DFT results

Task: estimate the DFT-r2SCAN result for a (510)-oriented LiNi5Sn3 surface [Cmcm] (no spin) (remark: perhaps lowered by a distortion).
Answer: surface energy γ 0.94 J/m^2

Task: estimate the DFT-r2SCAN result for Ac3O4 [I-43d].
Answer: ΔE_f -3.15 eV per atom

Q: What does DFT-PBEsol give for WB6O12 [R-3]?
A: The magnetic moment per atom is 0.00 Bohr magnetons per atom.

Q: What does DFT-HSE06 give for GdIn17SnSe8S9 [P3m1]?
A: The calculated minimum vertical gap between the valence and conduction bands is 1.32 eV.